crystal; symmetry; theory; lightness in the CIE L*a*b* color space; redness (a*); CIELAB yellow-blue coordinate b*; metric chroma C*ab
NiCu4Zn15; P4/mmm; DFT-r2SCAN; 88; 2; 2; 3
CaPd₅Sb₂; Immm, orthorhombic; DFT-r2SCAN; 79; -1; 10; 10
LaMn2Rh3; P6/mmm; DFT-r2SCAN; 80; 2; 3; 4
PtAu2Zn4; Cmmm; DFT-r2SCAN; 88; -4; 16; 16
Ta₂Co₂Rh; P4/mbm, tetragonal; DFT-r2SCAN; 77; 3; 0.00; 3
Mg₃PtAg₂; P4/mmm, tetragonal; DFT-r2SCAN; 88; 3; -1; 3
Zr₂Ru₅ZnSi₂; P4/mbm, tetragonal; DFT-r2SCAN; 77; 1; 0.00; 1
FeIr₅Al₆; Cmmm, orthorhombic; DFT-r2SCAN; 71; 1; 3; 3